MnFeCo2 (P4/mmm, no. 123) was studied in DFT-r2SCAN, where its net spin moment equals 2.27 Bohr magnetons per atom.
Within DFT-r2SCAN, Mg2ZnO3 (Immm, no. 71) is found to have a net spin moment of 0.00 Bohr magnetons per atom.
Within DFT-r2SCAN, Ge6SiO8 (F-43m, no. 216) is found to have a net spin moment of 0.00 Bohr magnetons per atom.
Within DFT-r2SCAN, Zr3NiC (Cmcm) is found to have a net spin moment of 0.00 Bohr magnetons per atom.
MnPt2Cu5 (Pbam, no. 55) was studied in DFT-r2SCAN, where its net spin moment equals 0.00 Bohr magnetons per atom.
Within HSEsol, Mg4Cd8Zn4OTe15 (P1, no. 1) is found to have a net spin moment of 0.00 Bohr magnetons per atom.
Within r²SCAN+rVV10, YbAu4 (I4/m) is found to have a net spin moment of 0.00 Bohr magnetons per atom.
Within r²SCAN+rVV10, MnBr2 (P-3m1) is found to have a net spin moment of 0.00 Bohr magnetons per atom.
Within DFT-r2SCAN, SrCo2O4 (P21/m) is found to have a net spin moment of 0.00 Bohr magnetons per atom.
Within DFT-r2SCAN, LiPd2Be (Fm-3m, no. 225) is found to have a net spin moment of 0.00 Bohr magnetons per atom.
Within DFT-r2SCAN, ScNi5 (P6/mmm, no. 191) is found to have a net spin moment of 0.32 Bohr magnetons per atom.
ordered CdTe0.2Se0.8 (I-4m2, no. 119) was studied in DFT-r2SCAN, where its net spin moment equals 0.00 Bohr magnetons per atom.
Within r²SCAN+U, Sr8Y3Cu8RhNb4O32 (P1, no. 1) is found to have a net spin moment of 0.04 Bohr magnetons per atom.
Within DFT-r2SCAN, BaMn2Ge2 (I4/mmm) is found to have a net spin moment of 0.00 Bohr magnetons per atom.
Ag8Cd16AuAl7O32 (C2, no. 5) was studied in DFT-r2SCAN, where its net spin moment equals 0.00 Bohr magnetons per atom.
Within DFT-r2SCAN, α-trilithium nitride is found to have a net spin moment of 0.00 Bohr magnetons per atom.
Within DFT-r2SCAN, skutterudite iron triantimonide is found to have a net spin moment of 0.00 Bohr magnetons per atom.
Within DFT-r2SCAN, Mg2Mn2Nb2O9 (P-3c1, no. 165) is found to have a net spin moment of 0.00 Bohr magnetons per atom.
Within DFT (LDA), Pd2AuSn2 (P3m1, no. 156) is found to have a net spin moment of 0.00 Bohr magnetons per atom.
La5RuTe4 (I4/m, no. 87) was studied in DFT-r2SCAN, where its net spin moment equals 0.00 Bohr magnetons per atom.
Within DFT-PBEsol, La4Ru (I41/amd, no. 141) is found to have a net spin moment of 0.00 Bohr magnetons per atom.
Within DFT-r2SCAN, CaMgZnP2 (P3m1, no. 156) is found to have a net spin moment of 0.00 Bohr magnetons per atom.
Within DFT-r2SCAN, Ho4Pd3AgAs4 (Pm, no. 6) (remark: 4f moments left out) is found to have a net spin moment of 0.00 Bohr magnetons per atom.
Within DFT-r2SCAN, In4As3P (P-43m) is found to have a net spin moment of 0.00 Bohr magnetons per atom.